formula & space group & case & functional & remark & result \\
\hline
monoclinic hafnium oxide & No. 14 & substitutional Zr on the Hf site complexed with substitutional La on the Hf site, total spin moment of 3 μB in the +2 charge state and 2 μB in the +1 charge state & HISS & from an extrapolated curve; such values missed their lab check & relaxation energy (charge +2, from the geometry of charge +1) 1.34 eV; Huang Rhys factor (charge +2, from the geometry of charge +1) 44 \\
α-Al2O3 & R-3c & Te on O's site, net spin 0 μB at charge +6 and 1 μB at charge +5 & HISS & it has rearranged away from the named sites; the same atoms are lower as another defect; an unsure charge correction; such values missed their lab check & relaxation energy (charge +6, from the geometry of charge +5) 1.72 eV; Huang Rhys factor (charge +6, from the geometry of charge +5) 43; effective phonon energy (charge +6, along the +6/+5 configuration coordinate) 34 meV; relaxation energy (charge +5, from the geometry of charge +6) 2.39 eV; Huang Rhys factor (charge +5, from the geometry of charge +6) 78; effective phonon energy (charge +5, along the +6/+5 configuration coordinate) 27 meV \\
4H-silicon carbide & - & F interstitial defect complexed with substitutional Mg on the Si site, Si_h site, net magnetic moment 0 μB at q = -1 and 1 μB at q = -2, not the lowest-energy form but a metastable one at q = -1 & DD-r2SCAN & a lower electronic state was found; one charge is never the lowest (negative U); such values missed their lab check & relaxation energy (charge -1, from the geometry of charge -2) 1.57 eV \\
hexagonal gallium nitride & - & substitutional Mg on the Ga site complexed with substitutional Li on the Ga site, total magnetization (μB): 1 for q = 0, 2 for q = -1, metastable minimum for q = -1 & HSE & from an extrapolated curve; such values missed their lab check & relaxation energy (charge -1, from the geometry of charge 0) 1.06 eV; Huang Rhys factor (charge -1, from the geometry of charge 0) 35 \\